La3Ni4Ga2 in C2/m, monoclinic by r2SCAN => shortest interatomic distance d_min 2.429 Å
ZrAuCu4 in F-43m, cubic, neutral antisite Cu on the Zr sublattice, supercell of 24 atoms by HSE06 => N(E) within ~0.4 eV of E_F 0.339 states/eV per atom